{"compound": "Li2MgSiSe4", "space_group": "Pc", "method": "r2SCAN+rVV10", "ρ [g/cm³]": 3.38, "ΔE vs. competing phases [meV atom⁻¹]": 0, "energy of cohesion [eV per atom]": 3.71}
{"compound": "CrVF6", "space_group": "R-3", "method": "r2SCAN+U", "average volume per atom [A^3/atom]": 12.0}
{"compound": "LuBi3O4Se2", "space_group": "P4mm", "method": "HSE06+D3", "average volume per atom [A^3/atom]": 17.2}
{"compound": "ThMnSi3", "space_group": "I4mm", "method": "r2SCAN meta-GGA", "net spin moment [μB per atom]": 0.22}
{"compound": "Tl₂HgPdF₆", "space_group": "Fm3̄m, cubic", "system": "transition: Néel", "method": "r2SCAN fit to orders", "Weiss temperature θ from a fit to spin-configuration energies [K]": -407, "magnon bandwidth W from a fit to the energies of magnetic configurations [meV]": 77, "magnon velocity vm by energy-mapping analysis [km s⁻¹]": 51.3}
{"compound": "RbTaS₃", "space_group": "Cmc2₁, orthorhombic", "method": "r2SCAN meta-GGA", "E_f [eV per atom]": -1.34}
{"compound": "BaCaP₂O₆", "space_group": "P312, trigonal", "method": "r2SCAN+rVV10", "E_f [eV per atom]": -2.95}
{"compound": "BaCd(CO₃)F₂", "space_group": "P6₃/m, hexagonal", "method": "r2SCAN meta-GGA", "net spin moment [μB per atom]": 0.00}
{"compound": "Ag₂TeS₃", "space_group": "Cc, monoclinic", "method": "HSEsol", "calculated minimum vertical gap between the valence and conduction bands [eV]": 2.21, "ρ [g/cm³]": 5.35, "ΔE vs. competing phases [meV atom⁻¹]": -24}
{"compound": "TaCo₃Ir", "space_group": "Cmmm, orthorhombic", "method": "r2SCAN meta-GGA", "magnetization μ_0M (r2SCAN) [T]": 0.73}
{"compound": "Cr", "space_group": "Im-3m", "method": "r2SCAN meta-GGA", "net spin moment [μB per atom]": 0.00}
{"compound": "Ni₈B", "space_group": "Fm3̄m, cubic", "method": "r2SCAN meta-GGA", "average volume per atom [A^3/atom]": 10.3}
{"compound": "BaCo2Ge2", "space_group": "I4/mmm", "method": "r2SCAN meta-GGA", "average volume per atom [A^3/atom]": 19.6}
{"compound": "AuScO2", "space_group": "P63/mmc", "method": "r2SCAN meta-GGA", "net spin moment [μB per atom]": 0.00}
{"compound": "Ba₂TiTaO₆", "space_group": "Fm3̄m, cubic", "method": "r2SCAN meta-GGA", "E_f [eV per atom]": -3.33}
{"compound": "LaNi₄C", "space_group": "P6/mmm, hexagonal", "method": "r2SCAN meta-GGA", "average volume per atom [A^3/atom]": 12.7}
{"compound": "Ba(OH)2·H2O", "space_group": "Pm", "method": "HSE06 hybrid DFT", "calculated minimum vertical gap between the valence and conduction bands [eV]": 6.44}
{"compound": "RbCrCl₃", "space_group": "C2/c, monoclinic", "method": "r2SCAN+rVV10", "net spin moment [μB per atom]": 0.00}
{"compound": "NbTe2Br6", "space_group": "P-1", "method": "r2SCAN meta-GGA", "average volume per atom [A^3/atom]": 40.2}
{"compound": "β-Fe₄Se₅", "method": "r2SCAN meta-GGA", "E_f [eV per atom]": -0.43}
{"compound": "LuPtAl₂", "space_group": "Cmcm, orthorhombic", "method": "DFT (PBEsol)", "net spin moment [μB per atom]": 0.00}
{"compound": "ScZr₃As₄", "space_group": "P4/mmm, tetragonal", "method": "PBEsol, quasi-harmonic to first order", "αL (directional mean, 300 K, PBEsol) [10⁻⁶/K]": 9.6, "average αL (PBEsol, 300–1000 K) [10⁻⁶/K]": 10.2, "average Grüneisen parameter at room temperature (PBEsol)": 1.71}
{"compound": "K₂MnVO₄", "space_group": "I4̄, tetragonal", "method": "r2SCAN meta-GGA", "ρ [g/cm³]": 3.28, "energy of cohesion [eV per atom]": 4.81}
{"compound": "Na2WTcO6", "space_group": "P21/c", "method": "r2SCAN+rVV10", "E_f [eV per atom]": -2.14}